| crystal | space group | system | theory | remark | result |
|---|---|---|---|---|---|
| the gas-phase dissociation SiF2(OtBu)⁺ → SiF2 + OtBu⁺ (rearranged) | - | - | ωB97M-V//ωB97X-D3(BJ) | not checked against measurements | dissociation energy D_0 1.24 eV |
| gas-phase reaction ZrCp(NMe2)3 + HF → ZrCpF(NMe2)2 + HNMe2 | - | - | transition-state theory on ωB97M-V//PBE0-D3(BJ) | not checked against measurements; the reactants first form a complex; the barrier from the reactants' complex may be much higher | log10 of the pseudo-first-order rate constant in s⁻¹ at 100 Pa of co-reactant and 300 °C 6.5; log10 of the pseudo-first-order rate constant in s⁻¹ at 100 Pa of co-reactant and 400 °C 5.9 |
| Rh | Fm3̄m | Ru replacing Rh at the coherent twin interface with (111) twin plane | DFT (r2SCAN) | - | QTAIM charge of Ru in the site adjacent to the fault plane 0.23 e; shortest interatomic distance from Ru at the site adjacent to the fault plane (closest site) 2.671 Å; ruthenium Bader net charge away from the fault (bulk-like site) 0.24 e; shortest bond length of Ru in the bulk-like region away from the fault 2.674 Å; relaxation volume at a bulk-like site far from the fault plane -0.3 Å^3 |
| N₂OSi₂ | Cmc2₁ | vacancy–hydrogen complex (V_{N}–Hᵢ), charge +1, spin 1/2, about C1 symmetry, nucleus: Si with 1 O at 1.66 Å and 3 N at 1.71 to 1.72 Å, 3.1 Å from the atom with the most spin | r2SCAN on HSE06 geometries | this charge is never the stable one; the isotropic part lacks core polarization | ²⁹Si a_iso -16.6 MHz; anisotropic HF interaction constant b for ²⁹Si (defined by A∥ = a + 2b) -1.47 MHz |
| gaseous Hf(iPr)(OMe)3 | - | name: isopropyltrimethoxohafnium | ωB97M-V without VV10//ωB97X-D3(BJ) | - | total dipole moment 1.80 D |
| the reactant complex of the gas-phase reaction SiCl3(CH2CH2CH3) + Si(NH2)(OSiH3)3 → Si(OSiH3)3(NHSiCl2(CH2CH2CH3)) + HCl | - | singlet; second reactant: a molecular model of an amino group on oxide; surface modeled: silicon oxynitride | ωB97M-V//ωB97X-D3(BJ) | not checked against measurements | enthalpy change from the free reactants at 298 K -24.3 kJ/mol |
| gas-phase dissociative electron attachment e⁻ + InMe3(C2H4) → InMe3⁻ + C2H4 | - | - | r2SCAN-D4//ωB97X-D3(BJ) | not checked against measurements | thermodynamic threshold energy at 0 K -0.05 eV |
| hydroxyl-terminated α-Al₂O₃(0001) at a bridging OH coverage of 15.3 nm⁻² | - | surface O atom (bonded to H and Al, and to P of the adsorbate; donating 2 H bonds to O; 0.5 Å above the adsorbate-free surface's top heavy atom) beside intact adsorbed PF5, adsorbed at an areal density of 0.73/nm² | r2SCAN ΔSCF on r2SCAN+rVV10 geometries | its lab check passed, but had no case like this; at best metastable, as a reacted form is lower; a bond of the surface opens | O 1s XPS binding energy referred to the vacuum level of the surface before adsorption and calibrated to a single measured peak 536.99 eV; O 1s BE shift from the substrate signal 2.75 eV; O 1s initial-state shift vs. the substrate line 2.19 eV; relaxation contribution to the O 1s chemical shift with respect to the substrate peak 0.56 eV |
| InP | F-43m | slip by 1/2[1-10] on (111), in the shuffle set, with 10×10²⁰ free holes per cm³ | HSE06 on r2SCAN geometries | not checked against measurements | unstable stacking-fault energy, relaxed only along the normal 1014 mJ/m² |
| TiI4 adsorbed on β-Si3N4(0001) with 6.0 NH2 and 6.0 NH per nm² | - | coverage 0.67 per nm², intact | r2SCAN+rVV10 | a bond of the surface opens | q_ads (Bader, net) -0.30 e; vacuum level shift ΔE_vac due to adsorption 2.16 eV |
| reaction MoCp(CO)(NO)* → MoCp(CO)* + NO* on Mo(110) | - | - | r2SCAN+rVV10//rev-vdW-DF2 | this method puts whole depositions too far uphill; close to its periodic image, so may depend on the cell's size | surface reaction energy ΔE, each adsorbate in its own cell 0.40 eV |
| V_O near the a-SiO₂/a-InGaZnO₄ interface, model 2 | - | 5.4 Å into the amorphous SiO2 from interface 1, total charge 0, reaction: Si-Si + a free H atom → Si• + H-Si, or a bridge of H | LC-ωPBE | one path at one site in one model; a doubtful saddle; no saddle lies above both ends; not checked against measurements | energy of the transition state relative to the neutral site alone and a free H atom 0.20 eV |
| pristine Cu(111) | - | Mo(CO)6 adsorbed, 0.88 nm² supercell | r2SCAN+rVV10 | - | energy of molecular adsorption, with negative values meaning bound -0.66 eV |
| TiH(N(CH3)2)2Cl adsorbed on Al-terminated Al3Ti(110) | - | - | r2SCAN+rVV10//rev-vdW-DF2 | the same calculation in rev-vdW-DF2 missed its lab check | formation energy E_f with respect to solid titanium and gaseous CH₄, NH₃, HCl and H₂ -0.83 eV |
| dried amorphous SiO2, with strained, exposed Si and 1.4 free OH per nm² | - | reaction O-H* + SiMe3(NMe2) → O-SiMe3* + HNMe2 (first ligand exchange), 1.45 nm² surface cell | ωB97M-V//r2SCAN+rVV10 with a CCSD(T) cluster correction | not checked against measurements; one patch of a glass that a learned potential made | reaction energy ΔE, separated reactants → separated products -1.07 eV; reaction energy excluding product desorption (separated reactants to adsorbed products) -1.59 eV; desorption energy of the gaseous product 0.52 eV |
| AlCu | C2/m | vacancy on the aluminum sublattice (VAl), unit cell angle β = 125° | DFT (r2SCAN) | not checked against measurements; its lowest form is Cu vacancy plus Cu on Al's site | a-axis migration volume 4.9 Å^3; attempt frequency for hops along the a axis (Vineyard theory) 7.6 THz; modulus of the transition state's imaginary vibrational frequency for the jump along the a axis 3.6 THz |
| splitting of chemisorbed SiI₃ into adsorbed SiI₂ and an iodine adatom on Si-terminated WSi₂(112) with the tetragonal structure | - | - | rev-vdW-DF2 | not checked against measurements; a pose with a barely broken bond is lower | surface reaction energy ΔE, each adsorbate in its own cell -0.57 eV |
| adlayer of cymene on Ru(0001) | - | 1.59 nm² cell, cymene: p-cymene | optB88-vdW//rev-vdW-DF2 | not checked against measurements | average adsorption energy per adsorbate at a coverage of 0.6 nm⁻² (negative if bound) -2.52 eV; average adsorption energy per adsorbate at a coverage of 1.3 nm⁻² (negative if bound) -2.38 eV; average adsorption energy per adsorbate at a coverage of 1.9 nm⁻² (negative if bound) -2.25 eV |
| aqueous cleavage of the Ge-Si bond of GeH-Si at a corner of a ten-atom cage cut from silicon and capped with H, as on a (111) face, with Si elsewhere (a cluster model of SiGe) by HF2⁻ | - | 1 M etchant, +3 explicit H2O, direct reaction, no adduct formed | r2SCAN-D4/SMD//B3LYP-D4 | this method missed its lab check; the change with temperature is unreliable; ωB97M-V's barriers for Ge and SiGe are far above those from measured etch rates | base-10 logarithm of the per-bond Eyring rate in s⁻¹ at 80 °C and an etchant concentration of 1 mol L⁻¹ -13.4 |
| (Mg, Hf)-codoped w-GaN with Mg on 25% and Hf on 25% of cation sites | - | no applied stress, one quasirandom Ga₂₄Mg₁₂Hf₁₂N₄₈ supercell, single-domain homogeneous reversal by way of the h-BN-type structure | DFT (r2SCAN) | not checked against measurements | activation barrier for ferroelectric switching 126.7 meV per formula unit; relative energy of the reversed state (initial state = 0, dopants not redistributed) -1.0 meV per formula unit; switched charge density along c divided by two (Ps) 110.0 μC/cm2 |
| hydroxylated (1̄11)-oriented monoclinic ZrO₂ surface with 4.5 × 10¹⁴ bridging OH/cm² | - | band of the antisymmetric Si-C stretch of CH3 bonded to Si (mixed with the rock of CH3 bonded to Si; one mode per cell) at the reacting site after the step O-H* + SiMe3(NMe2) → O-SiMe3* + HNMe2, cell area 1.3 nm² | r2SCAN+rVV10 | not checked against measurements; the product may have lower forms | IR intensity per cell from the dynamic dipole normal to the surface 0.1 km/mol |
| Si dangling bond (backed by three N) with P in place of the Si near the interface of Si3N4 on the polar faces of GaN | - | 1.0 Å inside the a-Si₃N₄ layer, measured from interface 2 with the N-face (0001̄) of GaN | HISS | one site in one model; shallow levels aren't counted; a nearby site is lower; a lower state of another sort isn't counted | charge state with minimum formation energy at the GaN VBM 2 e; q (EF at GaN CBM) -1 e |
| H/Ge(110) at a coverage of one H on every top-layer Ge atom | - | etch step (*Ge)(*GeH)2GeF + HF(g) + HF(g) → (*Ge)(*GeH)GeF2 + *GeH2 + HF(g) (HF breaking the Ge-Ge chain bond, with a second HF as the proton's relay), 1.36 nm² surface cell | transition-state theory on rev-vdW-DF2//r2SCAN+rVV10 | r2SCAN+rVV10 missed its lab check on barriers | decadic logarithm of the barrier-crossing rate constant in s⁻¹ from the adsorbed state at 25 °C -20.8; decadic logarithm of the barrier-crossing rate constant in s⁻¹ from the adsorbed state at 250 °C -6.6; decadic logarithm of the barrier-crossing rate constant in s⁻¹ from the adsorbed state at 600 °C 0.9 |
| individual Ru atom on an uncovered ZrN(100) substrate | - | - | transition-state theory on r2SCAN+rVV10 | this method missed its lab check on barriers; the program warned about an electronic state | single-path hopping rate in the most favourable direction at 25 °C 3.7e-07 s⁻¹; single-path hopping rate in the most favourable direction at 100 °C 0.0022 s⁻¹; single-path hopping rate in the most favourable direction at 250 °C 45 s⁻¹; single-path hopping rate in the most favourable direction at 400 °C 11000 s⁻¹ |